Calculated properties

With HSE06+D3(BJ), we obtain for O substituting for F in H4NF (P63mc) (25% O) a calculated maximum gap around the Fermi energy of 4.664 eV, a calculated electronic gap between occupied and empty levels of 0.600 eV, a total spin moment per cell of 1 μB and a largest local magnetic moment (spin contribution) of 0.686 μB.